First-principles data

Q: What does HISS give for an O vacancy near the interface of monoclinic HfO2(001) on amorphous SiO2 (0.2 Å into the monoclinic HfO2 from interface 1) (remark: one site in one model; shallow levels aren't counted; the defect moves or rebonds away from this site)?
A: The stable charge with the Fermi level at the VBM of monoclinic HfO2 is 2 e and the stable charge with the Fermi level at the CBM of monoclinic HfO2 is -2 e.